DFT results

- CuFeCl$_4$ in C2/m, #12: rev-vdW-DF2 density of states within about 0.2 eV of the Fermi level 0.608 states/eV per atom, spin polarisation near the Fermi level -94.60 %, largest spin moment on one atom 3.663 μB
- (11$\bar{2}$0)-oriented CuNiSeTe surface in R3m, #160, film thickness 3.7 Å: DFT (PBEsol) (remark: doubtful) density of states within about 0.2 eV of the Fermi level 0.617 states/eV per atom
- Ti2CSn MAX phase in P63/mmc: DFT (PBE) density of states within about 0.2 eV of the Fermi level 0.475 states/eV per atom
- (110)-oriented NbMo surface in Pm$\bar{3}$m, #221, film thickness 11.4 Å: DFT (PBE) density of states within about 0.2 eV of the Fermi level 0.862 states/eV per atom
- (0001)-oriented hexagonal close-packed Ru surface, film thickness 10.6 Å: r2SCAN+SOC density of states within about 0.2 eV of the Fermi level 1.086 states/eV per atom
- (100) orthorhombic Ga4AlBi5 surface in Imm2, 6.7 Å thin film: DFT (PBEsol) density of states within about 0.2 eV of the Fermi level 0.161 states/eV per atom
- HfZrSe$_3$Te in Pm, #6, atomically thin sheet, 2 layers thick: DFT (PBEsol) (remark: doubtful) density of states within about 0.2 eV of the Fermi level 0.134 states/eV per atom
- (11$\bar{2}$0)-oriented PtNi$_2$CuAl$_6$ surface in P3m1, #156, film thickness 6.1 Å: DFT (PBEsol) (remark: doubtful) density of states within about 0.2 eV of the Fermi level 0.432 states/eV per atom